Computed values

Task: estimate the r²SCAN+rVV10 result for LiTlCu2Cd2In2S8 (Pmm2).
Answer: calculated smallest valence-to-conduction band separation at the same k-point 0.23 eV

Task: estimate the DFT-HSE06 result for K2LuHfO3N (No. 31).
Answer: calculated smallest valence-to-conduction band separation at the same k-point 4.47 eV

When CdGa2Se4 (I-4) is measured, the smallest direct gap is 2.41 eV (optical absorption) and the band gap is 2.43 eV (single crystal, photoelectric measurements).
Task: estimate the DFT-HSE06 result for CdGa2Se4 (No. 20).
Answer: calculated smallest valence-to-conduction band separation at the same k-point 2.13 eV and calculated Eg (with SOC) 2.03 eV

Task: estimate the DFT-r2SCAN result for CuTa2O6 (P1).
Answer: calculated smallest valence-to-conduction band separation at the same k-point 1.11 eV

Q: What does DFT-HSE06 give for Al6Ge5 (No. 167)?
A: The calculated smallest valence-to-conduction band separation at the same k-point is 1.15 eV, the calculated Eg (with SOC) is 0.79 eV, the crystal density is 3.94 g/cm^3 and the E_hull (compound itself excluded from the hull) is 25 meV/atom.

Task: estimate the DFT-HSE06 result for Li3CuS2 (Ibam).
Answer: calculated smallest valence-to-conduction band separation at the same k-point 3.11 eV, crystal density 2.56 g/cm^3 and E_hull (compound itself excluded from the hull) -4 meV/atom

Task: estimate the DFT-HSE06 result for Ca3(PO4)2 (No. 148).
Answer: calculated smallest valence-to-conduction band separation at the same k-point 7.59 eV

Task: estimate the DFT-HSE06 result for beta-Ag3VO4.
Answer: calculated smallest valence-to-conduction band separation at the same k-point 2.36 eV

Task: estimate the DFT-HSE06 result for KCuHfTe3 (No. 63).
Answer: calculated smallest valence-to-conduction band separation at the same k-point 0.31 eV and calculated Eg (with SOC) 0.12 eV

Task: estimate the DFT-HSE06 result for B16C9N13 (No. 147).
Answer: calculated smallest valence-to-conduction band separation at the same k-point 2.14 eV

Task: estimate the DFT-HSE06 result for CaMgBiI (No. 164).
Answer: calculated smallest valence-to-conduction band separation at the same k-point 2.14 eV and calculated Eg (with SOC) 1.29 eV

Task: estimate the DFT-r2SCAN result for Tl2TiO3 (No. 4).
Answer: calculated smallest valence-to-conduction band separation at the same k-point 2.41 eV